DFT results

Crystal, Space group, System, Theory, Remark, Result, experiment
C3H6NSb, C2/c, at 1 GPa, r2SCAN+D3(BJ), without LO-TO splitting, highest Γ-point phonon frequency 3190 1/cm, -
C5H6IN3O2, P212121, at 2 GPa, HSE06+D3(BJ), doubtful, hole effective mass mh* harmonically averaged over directions 4.910 m0, -
Al2As3B2N, Amm2, on the lattice of Ga2B2NAs3, optB88-vdW, -, calculated band-gap energy 0.00 eV, -
C12H4Sb2Se2, P-1, -, r2SCAN+rVV10, -, electronic density of states near the Fermi level (within about 0.4 eV) 0.111 states/eV per atom, -
Ca3GeO5, P-43m, -, DFT (PBEsol), -, hole effective mass mh* harmonically averaged over directions 2.020 m0, -
Al2O4Zn, P-42m, on the lattice of CdAl2O4, G0W0+BSE, -, index of refraction at 589 nm (excitons included) 1.778, "unstrained Al2O4Zn (gahnite, Fd-3m): refractive index = 1.8 (at 589 nm)"
Ir3Ag2Cu2, I4mm, -, DFT (PBEsol), -, mean atomic volume 14.1 Å³ per atom, -
Au2BiP, I-42d, -, PET-OMAD-S (machine-learned potential), -, E_form 0.08 eV atom⁻¹, -